First-principles data

With TASK, we obtain for W on Si's site near the interface of pseudomorphic Si0.75Ge0.25 on Si(001) (2.1 Å inside the Si0.75Ge0.25 layer from interface no. 1, 4-fold Si coordination) (remark: one site in one model; shallow levels aren't counted) a charge state with minimum formation energy at the Si0.75Ge0.25 VBM of 0.00 e and a stable charge state for the Fermi level at the Si0.75Ge0.25 conduction band minimum of -1 e.

With r2SCAN+rVV10, we obtain for the etch step H(g) → H (on the site's neighbour Si), with the surface's Ge-Si parted (the first reaction of H• near the Si-Si back bond of (*GeH)(*Si)2SiH) on dimerized Si0.5Ge0.5(100)-(2×1) with all dimer atoms singly capped by hydrogen (near the site: one Si that starts bonded to Si at 2.35, Ge at 2.38, Ge at 2.40 and Ge at 2.41 Å, 1.22 nm² cell) (remark: not checked against measurements; one random arrangement of the alloy) an E_rxn (product minus isolated reactants) of -1.19 eV.

Calculations on adsorbed Al(CH3)2Cl on the aluminum-terminated (110) surface of Al3Ti already bearing 3.6 N(CH3)2 per square nanometer (simulation cell of 1.4 nm² in the surface plane) with r2SCAN+rVV10//rev-vdW-DF2 (remark: the same calculation in rev-vdW-DF2 missed its lab check on clean surfaces; an adsorbed state may be short-lived; an adsorbate has partly split; it binds differently on the clean surface) yield a coverage-induced change in adsorption energy from the clean surface (positive if weaker) of 0.50 eV.

With r²SCAN, we obtain for GeTe (germanium monotelluride) (R3m, no. 160) (polar rhombohedral, (0001) plane sheared in the [-12-10] direction, all other stresses relaxed to zero) a strain energy at 1.4% shear strain of 0.3 meV per atom, a strain energy at 3.5% shear strain of 1.9 meV per atom, a strain energy at 4.4% shear strain of 2.9 meV per atom, a strain energy at 5.2% shear strain of 4.0 meV per atom and a strain energy at 5.7% shear strain of 4.6 meV per atom.

Calculations on gaseous BOBr (name: bromooxoboron) with binary-encounter-Bethe (BEB) theory on G0W0 levels//ωB97X-D3(BJ) (remark: not checked against measurements) yield an electron ionization (EI) cross-section peak energy of 78 eV.

Calculations on a wurtzite Al0.67Sc0.33N(0001) capacitor with short-circuited Mo(110) electrodes (8 cation planes thick, ordered alloy with zigzag chains of the rarer cation, bcc Mo strained to fit the film, single domain, with 1/3 F added for each outermost cation at its top interface, polarized away from the top interface) with PBEsol with a finer k-mesh on r2SCAN+rVV10 geometries (remark: not checked against measurements; an interface reacted; includes any change in the interface's reconstruction) yield an energy change from the stoichiometric interface (relative to F2 at 0 K, uncorrected) of -3.38 eV per F added.

With RPBE//r2SCAN+rVV10, we obtain for the reaction Si-H* + Sb(OEt)3 → Si-Sb(OEt)2* + EtOH (ligand exchange on a hydrogen-ended surface) on silicon (100)-(2×1) surface, dimer dangling bonds each saturated by one H (1.18 nm² slab cell) (remark: not checked against measurements; includes a rearrangement after desorption) a desorption energy of the gaseous product of -1.10 eV.

With r²SCAN, we obtain for an O atom (bonded to 1 In and 3 Zn; 2.91 Å from the defect) (the higher in shift of 2 such) at an O vacancy holding two H (charge 0; as two H on metals; the missing O was bonded to 4 Zn; nearest metals Zn at 1.7 Å, Zn at 2.0 Å, Zn at 2.5 Å, Zn at 3.1 Å and Zn at 3.4 Å) in amorphous indium zinc oxide with an atomic In:Zn ratio of 1:3 (remark: not checked against measurements; a learned potential made the glass; includes a lasting rearrangement of the glass; with the core hole its sign may differ) an initial-state O 1s binding energy relative to the average for oxygen in the defect-free film of 0.44 eV and an initial-state contribution to the O 1s binding energy shift, referenced to the same atom with no defect present of 0.22 eV.

With optB88-vdW on rev-vdW-DF2 geometries, we obtain for an ordered monolayer of the carboxylic acid C12H22O2 (R-COOH → RCOO* + ½ H2, R = undec-10-enyl) on bare Pt(111) (3.75 molecules per nm², 1 per cell) (remark: not checked against measurements; noisy by about 0.05 eV) a bare-substrate work function of 6.00 eV.

Calculations on Zr-site La adjacent to Hf-site Ta (La_Zr–Ta_Hf) in ordered Hf0.5Zr0.5O2 (Pc, no. 7) (polar orthorhombic phase, Hf and Zr in alternate (001) planes, charge -1, spin 1/2, about C1 symmetry, nucleus: Zr with 7 O at 2.04 to 2.26 Å, 3.45 Å from the atom with the most spin) with r2SCAN on HSE06 geometries yield a spin density integrated over the atom's Voronoi cell of 0.015 electrons.

With rev-vdW-DF2, we obtain for SiH3N(CH3)2 on the Ni-precovered (7.8 atoms nm⁻²), Ni/Si-terminated NiSi(111) surface (simulation cell of 1.16 nm² in the surface plane) (remark: this method missed its lab check on clean surfaces; an adsorbed state may be short-lived; it may split as it lands) an adsorption energy, with more negative values meaning stronger binding of -2.35 eV.

With ωB97X-D3(BJ), we obtain for the gas-phase ligand exchange Ir(cod)Cp + Al(CH3)3 → Ir(CH3)(cod) + Al(CH3)2Cp (cod: 1,5-cyclooctadiene) an activation entropy at 298 K and 1 bar relative to the separated reactants on the singlet surface of -209.6 J/(mol K) and a zero-point energy of the singlet transition state relative to the separated reactants of 9.1 kJ/mol.

With transition-state theory with Eckart tunneling on r2SCAN-D4//ωB97X-D3(BJ), we obtain for the homogeneous gas reaction SiCl(CH3)3 + SiHCl → CH3Si(CH3)2SiHCl2 (bond insertion) (remark: the same calculation in ωB97M-V missed its lab check on rates; may be far slower at low pressure) a log₁₀ of the second-order rate constant (cm³ molecule⁻¹ s⁻¹) in the infinite-pressure limit at 100 °C of -14.5, a log₁₀ of the second-order rate constant (cm³ molecule⁻¹ s⁻¹) in the infinite-pressure limit at 200 °C of -14.5, a log₁₀ of the second-order rate constant (cm³ molecule⁻¹ s⁻¹) in the infinite-pressure limit at 300 °C of -14.5 and a log₁₀ of the second-order rate constant (cm³ molecule⁻¹ s⁻¹) in the infinite-pressure limit at 400 °C of -14.5.

With r2SCAN molecular dynamics, we obtain for the recoil ejection of S from the surface of S/Cu(111) at a coverage of 4.6 atoms/nm² (outward normal impulse on an outermost sulfur atom bound to the surface via 3 copper neighbors, recoil energy 4.938 eV, one trajectory in a 0.66 nm² simulation cell at 0 K) a net upward shift of the sulfur atom 9.9 fs into the trajectory of 0.52 angstrom, a net upward shift of the sulfur atom 22.65 fs into the trajectory of 1.04 angstrom, a net upward shift of the sulfur atom 41.25 fs into the trajectory of 1.56 angstrom, a net upward shift of the sulfur atom 66.42 fs into the trajectory of 2.03 angstrom and a net upward shift of the sulfur atom 108.89 fs into the trajectory of 2.53 angstrom.

Calculations on W in an interstitial position (W_i) in rhombohedral BTO (R3m, no. 160) (best-case growth conditions for incorporation, μ_W = 0 eV with the elemental standard state as zero) with r2SCAN with HSE06 band edges (remark: a lower state may be missing; the guest may have taken a host atom's site; not checked against measurements) yield a formation energy in the +3 charge state with the Fermi level at the valence band maximum of -2.73 eV and a formation energy in the +2 charge state with the Fermi level at the valence band maximum of 0.80 eV.

Calculations on a surface In atom (bonded to 5 O, and to O of the adsorbate; 0.8 Å below the adsorbate-free surface's top heavy atom; one of 2 alike) beside intact adsorbed HCOOH on clean bixbyite In2O3(111) surface (adsorbate coverage of 0.56 per nm²) with HSE06 ΔSCF on r2SCAN+rVV10 geometries (remark: its calibration, in a metal, may not carry over; at best metastable, as a reacted form is lower; a bond of the surface opens) yield a BE(In 3d5/2) relative to E_vac of the surface prior to adsorption (single-line experimental calibration) of 449.07 eV.